Q: What does DD-PBE0 on HSE06 geometries give for a tin–yttrium defect pair (Sn_{Hf}–Y_{Hf}) in monoclinic HfO2 (charge 0, spin 1/2, about C1 symmetry, nucleus: Y with 7 O at 2.15 to 2.39 Å, part of the defect, 4.5 Å from the atom with the most spin)?
A: The spin-up minus spin-down electron count in the atom's Voronoi cell is 0.009 electrons.

Q: What does DD-PBE0 on HSE06 geometries give for scandium replacing silicon in 3C-SiC in F-43m (3C polytype, charge 0, spin 1/2, about C3v symmetry, nucleus: Sc with 4 C at 2.10 to 2.17 Å, part of the defect, 2.17 Å from the atom with the most spin)?
A: The spin-up minus spin-down electron count in the atom's Voronoi cell is 0.109 electrons.

Task: estimate the DFT-HSE06 result for a tellurium–vacancy defect pair (Te_{P}–v_{Ga}) in GaP (charge -1, spin 1/2, about Cs symmetry, nucleus: P with 4 Ga at 2.36 to 2.38 Å, 3.79 Å from the atom with the most spin).
Answer: spin-up minus spin-down electron count in the atom's Voronoi cell 0.039 electrons, s-projected spin magnetization within the atom's PAW sphere 0.002 electrons and spin-up minus spin-down p occupation in the atom's PAW sphere 0.023 electrons

Q: What does DD-PBE0 on HSE06 geometries give for vanadium replacing silicon in beta-Si3N4 (charge 0, spin 1/2, about Cs symmetry, nucleus: Si with 4 N at 1.71 to 1.74 Å, 3.01 Å from the atom with the most spin)?
A: The spin-up minus spin-down electron count in the atom's Voronoi cell is 0.005 electrons.